Simulation summary

- AlAs (F-43m) at a substitutional Si doping level of 6.8×10²⁰ cm⁻³ (As-site dopant fraction x = 3.12%), periodic neutral impurities, r2SCAN lattice of the undoped host, spin-orbit coupling neglected: TASK on r2SCAN geometries (remark: not checked against measurements) shift of the lowest split CBM level upon doping 0.014 eV, spectral weight of the lowest sublevel of the split CBM 67 %, E(2nd-lowest split CBM level, doped) − E_CBM(undoped) 0.073 eV, unfolding weight of the second CBM sublevel in order of increasing energy 33 %
- InGaZnO4 (R3m) with [Pb_In] = 7.7×10²⁰ cm⁻³ (6.25% of all In sites), non-SOC calculation, crystal with distinct Ga and Zn layers, ordered array of charge-neutral dopants, undoped lattice constants from r2SCAN: TASK on r2SCAN geometries (remark: not checked against measurements; the conduction band edge is ill-defined) change in energy on doping of the lowest minority-spin level arising from the splitting of the conduction band edge -0.711 eV, spectral weight carried by the lowest level split from the bottom of the conduction band, for minority spin 45 %, energy shift on doping of the second-lowest component of the split conduction band minimum in the minority-spin channel 0.448 eV, spectral weight of the second-lowest minority-spin level derived from the conduction-band edge 54 %
- AlP (F-43m) at a substitutional O doping level of 3.8×10²⁰ cm⁻³ (P-site dopant fraction x = 1.56%), periodic doping, neutral charge state, lattice vectors held at pristine r2SCAN values, 3m symmetry at the dopant, SOC off: TASK on r2SCAN geometries (remark: not checked against measurements) change in energy on doping of the lowest minority-spin level arising from the splitting of the conduction band edge -0.087 eV, spectral weight carried by the lowest level split from the bottom of the conduction band, for minority spin 28 %, energy shift on doping of the second-lowest component of the split conduction band minimum in the minority-spin channel 0.031 eV, spectral weight of the second-lowest minority-spin level derived from the conduction-band edge 66 %
- orthorhombic Pmc2₁ MgZnO2 with Sn at 2.6×10²¹ cm⁻³ on 12.5% of Zn sites, ordered alloy supercell, periodic charge-neutral doping, pristine r2SCAN lattice constants, SOC not included: LAK on r2SCAN geometries (remark: not checked against measurements; the host is distorted throughout the cell; the conduction band edge is ill-defined) shift of the lowest split CBM level upon doping -1.757 eV, spectral weight of the lowest sublevel of the split CBM 44 %, E(2nd-lowest split CBM level, doped) − E_CBM(undoped) 1.081 eV, unfolding weight of the second CBM sublevel in order of increasing energy 49 %
- α-Ga2O3 (R-3c) doped with W on 6.25% of the Ga sites (2.6×10²¹ cm⁻³), periodic neutral impurities, r2SCAN lattice of the undoped host, spin-orbit coupling neglected: r²SCAN (remark: not checked against measurements; the conduction band edge is ill-defined) ΔE on doping (lowest sublevel of the split CB edge, majority spin) 0.086 eV, spectral weight of the lowest CBM-derived majority-spin level 49 %, ΔE on doping (2nd-lowest sublevel of the split CB edge, majority spin) 0.174 eV, majority-spin spectral weight of the second-lowest level of the split bottom of the conduction band 47 %
- 4H-SiC (P63mc) with Zn on 2.78% of the Si sites (1.3×10²¹ cm⁻³), periodic array of neutral dopants, site beside 4 C (hexagonal), at the undoped r2SCAN lattice, site symmetry 3m, no spin-orbit coupling: TASK on r2SCAN geometries (remark: not checked against measurements; another form is close in energy, and other methods may prefer it; its carriers are neither clearly free nor bound) change in energy on doping of the lowest minority-spin level arising from the splitting of the conduction band edge 0.100 eV, spectral weight carried by the lowest level split from the bottom of the conduction band, for minority spin 82 %, energy shift on doping of the second-lowest component of the split conduction band minimum in the minority-spin channel 0.404 eV, spectral weight of the second-lowest minority-spin level derived from the conduction-band edge 14 %
- MgZnO2 (Pmc21) with Ge on 6.25% of the Zn sites (1.3×10²¹ cm⁻³), ordered alloy, periodic array of neutral dopants, at the undoped r2SCAN lattice, site symmetry m, no spin-orbit coupling: HSE06 on r2SCAN geometries (remark: not checked against measurements; another form is close in energy, and other methods may prefer it; the conduction band edge is ill-defined) shift of the lowest split CBM level upon doping -2.044 eV, spectral weight of the lowest sublevel of the split CBM 24 %, E(2nd-lowest split CBM level, doped) − E_CBM(undoped) 0.428 eV, unfolding weight of the second CBM sublevel in order of increasing energy 73 %
- P63mc 4H-SiC with 2.78% Cd occupancy of the C sublattice (1.3×10²¹ cm⁻³), r2SCAN cell dimensions of the dopant-free crystal, periodic neutral dopants, h site 4-fold coordinated by Si, local point group 3m, spin-orbit effects excluded: r²SCAN (remark: not checked against measurements; another form is close in energy, and other methods may prefer it) shift of the lowest split CBM level upon doping -1.103 eV, spectral weight of the lowest sublevel of the split CBM 14 %, E(2nd-lowest split CBM level, doped) − E_CBM(undoped) 0.078 eV, unfolding weight of the second CBM sublevel in order of increasing energy 61 %, energy change from undoped to doped crystal for the third-lowest sublevel of the conduction band minimum 0.234 eV, spectral weight of the third-lowest CBM-derived level 18 %
- 2H-MoSe2 (space group P63/mmc) with Ru replacing 4.17% of the Mo atoms (6.7×10²⁰ cm⁻³), bulk, neutral dopants in a periodic supercell, pristine r2SCAN+rVV10 lattice constants, C2v site symmetry, SOC neglected: TASK on r2SCAN+rVV10 geometries (remark: not checked against measurements; another form is close in energy, and other methods may prefer it) shift of the lowest split CBM level upon doping -0.300 eV, spectral weight of the lowest sublevel of the split CBM 11 %, E(2nd-lowest split CBM level, doped) − E_CBM(undoped) -0.154 eV, unfolding weight of the second CBM sublevel in order of increasing energy 11 %, energy change from undoped to doped crystal for the third-lowest sublevel of the conduction band minimum -0.006 eV, spectral weight of the third-lowest CBM-derived level 51 %
- zinc-blende SiC (3C, F-43m) with 3.12% O substitution on the C sublattice (1.5×10²¹ dopants/cm³), periodic doping, neutral charge state, lattice vectors held at pristine r2SCAN values, 3m symmetry at the dopant, SOC off: HSE06 on r2SCAN geometries (remark: not checked against measurements; another form is close in energy, and other methods may prefer it) shift of the lowest split CBM level upon doping -0.739 eV, spectral weight of the lowest sublevel of the split CBM 29 %, E(2nd-lowest split CBM level, doped) − E_CBM(undoped) 0.068 eV, unfolding weight of the second CBM sublevel in order of increasing energy 66 %
- rutile-phase GeO2 (space group P42/mnm) with 4.17% of the Ge atoms replaced by Ti (1.5×10²¹ cm⁻³), periodic neutral impurities, r2SCAN lattice of the undoped host, spin-orbit coupling neglected: r²SCAN (remark: not checked against measurements) shift of the lowest split CBM level upon doping 0.180 eV, spectral weight of the lowest sublevel of the split CBM 72 %, E(2nd-lowest split CBM level, doped) − E_CBM(undoped) 0.239 eV, unfolding weight of the second CBM sublevel in order of increasing energy 22 %
- 2H-WS2 (P63/mmc) with Zr on 4.17% of the W sites (7.7×10²⁰ cm⁻³), bulk layered crystal, periodic array of neutral dopants, at the undoped r2SCAN+rVV10 lattice, no spin-orbit coupling: r2SCAN on r2SCAN+rVV10 geometries (remark: not checked against measurements; its carriers just fill a band of the ordered array, and might be free in a random alloy) shift of the lowest split CBM level upon doping -0.031 eV, spectral weight of the lowest sublevel of the split CBM 21 %, E(2nd-lowest split CBM level, doped) − E_CBM(undoped) 0.031 eV, unfolding weight of the second CBM sublevel in order of increasing energy 35 %, energy change from undoped to doped crystal for the third-lowest sublevel of the conduction band minimum 0.097 eV, spectral weight of the third-lowest CBM-derived level 38 %
- P63mc 4H-SiC with 6.25% Ti occupancy of the Si sublattice (3.0×10²¹ cm⁻³), periodically repeated neutral dopants, k site coordinated by 4 C, r2SCAN lattice constants of the pristine host, site symmetry 3m, no SOC: LAK on r2SCAN geometries (remark: not checked against measurements; another form is close in energy, and other methods may prefer it) shift of the lowest split CBM level upon doping -0.172 eV, spectral weight of the lowest sublevel of the split CBM 46 %, E(2nd-lowest split CBM level, doped) − E_CBM(undoped) -0.094 eV, unfolding weight of the second CBM sublevel in order of increasing energy 21 %, energy change from undoped to doped crystal for the third-lowest sublevel of the conduction band minimum 0.207 eV, spectral weight of the third-lowest CBM-derived level 15 %
- germanium (space group Fd-3m) substitutionally doped with oxygen to 6.8×10²⁰ atoms/cm³ (1.56 atomic percent), periodic array of neutral dopants, at the undoped r2SCAN lattice, site symmetry mm2, no spin-orbit coupling, conduction band edge taken at L: r²SCAN (remark: not checked against measurements; another form is close in energy, and other methods may prefer it; its carriers are neither clearly free nor bound) shift of the lowest split CBM level upon doping -0.115 eV, spectral weight of the lowest sublevel of the split CBM 18 %, E(2nd-lowest split CBM level, doped) − E_CBM(undoped) -0.009 eV, unfolding weight of the second CBM sublevel in order of increasing energy 10 %, energy change from undoped to doped crystal for the third-lowest sublevel of the conduction band minimum 0.070 eV, spectral weight of the third-lowest CBM-derived level 24 %
- P-substituted InGaZnO4 (R3m, 11.1% of the In sublattice, 1.4×10²¹ cm⁻³), crystal with separate Ga and Zn layers, neutral dopants in a periodic supercell, undoped r2SCAN lattice parameters, Cs site symmetry, without SOC: r²SCAN (remark: not checked against measurements; another form is close in energy, and other methods may prefer it; the conduction band edge is ill-defined) shift of the lowest split CBM level upon doping -0.871 eV, spectral weight of the lowest sublevel of the split CBM 38 %, E(2nd-lowest split CBM level, doped) − E_CBM(undoped) 0.437 eV, unfolding weight of the second CBM sublevel in order of increasing energy 58 %
- cubic SrTiO3 (Pm-3m) with Si on 3.7% of the Ti sites (6.2×10²⁰ cm⁻³), periodic array of neutral dopants, at the undoped r2SCAN lattice, no spin-orbit coupling: TASK on r2SCAN geometries (remark: not checked against measurements) shift of the lowest split CBM level upon doping 0.011 eV, spectral weight of the lowest sublevel of the split CBM 90 %, E(2nd-lowest split CBM level, doped) − E_CBM(undoped) 0.169 eV, unfolding weight of the second CBM sublevel in order of increasing energy 7 %